## CdBr2, sheet, two monolayers stacked with a 180° twist, bromine above cadmium
HSE06@PBE results
computed direct band gap: 4.176 eV

## RuB [P-6m2]
GGA-PBEsol results
density of states within about 0.4 eV of the Fermi energy: 0.299 states/eV per atom

## C15 TiCo2
MN15-L results
density of states within about 0.4 eV of the Fermi energy: 1.267 states/eV per atom

## Y6ZnCdN2 [P4/mmm, No. 123], 1/1 superlattice
GGA-PBEsol results
density of states within about 0.4 eV of the Fermi energy: 0.915 states/eV per atom

## BeHgGe2As4 [I-4, No. 82]
rSCAN results
remark: doubtful: it includes the strain energy of another functional's geometry
formation energy per atom: -0.1 eV per atom

## IrFe2Co2Ni [P21, No. 4], 2/2 superlattice
r²SCAN results
remark: doubtful: it includes the strain energy of another functional's geometry
formation energy per atom: 0.0 eV per atom

## HfWSi [Pnma, No. 62]
PET-OMat-S (machine-learned potential) results
formation energy per atom: -0.6 eV per atom

## NiAgIn4 [P4/mbm, No. 127], 2/2 superlattice
SevenNet-0 (machine-learned potential) results
Hill-averaged shear modulus G_H: 8.73 GPa
Hill-averaged Young's modulus: 24.94 GPa
Hill-averaged Poisson ratio: 0.429
longitudinal wave velocity of the polycrystalline aggregate: 2.942 km/s
aggregate shear-wave velocity V_S: 1.037 km/s
θ_D from elastic constants: 126.5 K